Calculated properties

Formula, Symmetry, Case, Method, Remark, Result
Zn2Mo3O8, P63mc, "Pb substituting for Mo, 1 in 6", PBEsol, doubtful: this method may have relaxed the cell to another structure than the given one, N(E) within ~0.4 eV of E_F 0.162 states/eV per atom
Ga3Ba2Si, P-6m2, -, HSE06, -, N(E) within ~0.4 eV of E_F 0.442 states/eV per atom
GaSn2Sb, I-42d, -, PBEsol, -, N(E) within ~0.4 eV of E_F 0.109 states/eV per atom
Nb5Si2P, Fmmm, "neutral P-on-Si antisite, 32-atom cell", PBEsol, -, N(E) within ~0.4 eV of E_F 0.536 states/eV per atom
Al6AgSr, P4/mmm, "copper dopant on a silver site, on 1 of 4 sublattice sites", PBEsol, -, N(E) within ~0.4 eV of E_F 0.269 states/eV per atom
Nb5BGe3, P6_3/mcm, -, r²SCAN, -, N(E) within ~0.4 eV of E_F 0.462 states/eV per atom
AlWTaTi, F-43m, -, rev-vdW-DF2, -, N(E) within ~0.4 eV of E_F 0.657 states/eV per atom
Ti4CuSe8, I-4m2, -, r²SCAN, -, N(E) within ~0.4 eV of E_F 0.521 states/eV per atom
Al2Cu2PtRhTi2, P-4m2, "neutral antisite aluminum on the copper sublattice (site 2 of 2), 32 atoms/cell", r2SCAN+SOC, -, N(E) within ~0.4 eV of E_F 0.463 states/eV per atom
Ir4PtCu, Amm2, -, PBEsol, -, N(E) within ~0.4 eV of E_F 1.224 states/eV per atom
Zn2Rh2Ba, I4/mmm, -, r2SCAN+SOC, -, N(E) within ~0.4 eV of E_F 0.466 states/eV per atom
PtNiAl3, P3m1, -, PBEsol, -, N(E) within ~0.4 eV of E_F 0.239 states/eV per atom
Al7Ti6, R-3m, "germanium dopant on an aluminum site (6-fold site), on 1 of 28 sublattice sites", HSE06, -, N(E) within ~0.4 eV of E_F 0.379 states/eV per atom
Rh11MoTi4, Amm2, short dopant–dopant distance, PBEsol, -, N(E) within ~0.4 eV of E_F 0.835 states/eV per atom; pair interaction energy (negative = attractive) 0.072 eV
GaAl2Hf, F222, -, HSEsol, -, N(E) within ~0.4 eV of E_F 0.248 states/eV per atom
Mg2Pd3As2, C2/m, -, r²SCAN, -, N(E) within ~0.4 eV of E_F 0.360 states/eV per atom
Al3Ir2La, Cmcm, "neutral antisite iridium on the aluminum sublattice (5-fold site), 24 atoms/cell", HSE06, -, N(E) within ~0.4 eV of E_F 0.395 states/eV per atom
SnCeS4, P4/mmm, -, rSCAN, -, N(E) within ~0.4 eV of E_F 0.704 states/eV per atom
Bi2AuY, P4/mmm, "lead dopant on a bismuth site, on 1 of 16 sublattice sites", HISS, -, N(E) within ~0.4 eV of E_F 0.396 states/eV per atom
Nb3S4, P6_3/m, "carbon dopant on a sulfur site (4-fold site), C doping level: 6.25%", mBEEF, -, N(E) within ~0.4 eV of E_F 0.322 states/eV per atom
MgSc2CSn, P2/m, -, r2SCAN-L, -, N(E) within ~0.4 eV of E_F 0.177 states/eV per atom
AuNi2La2, Cmmm, "barium dopant on a lanthanum site, Ba doping level: 25%", WC, -, N(E) within ~0.4 eV of E_F 0.779 states/eV per atom
Ti7VMo4Co4, Amm2, middle pair, HSE06, -, N(E) within ~0.4 eV of E_F 0.420 states/eV per atom
Fe2Y3Ge7, P2/m, -, HISS, -, N(E) within ~0.4 eV of E_F 0.410 states/eV per atom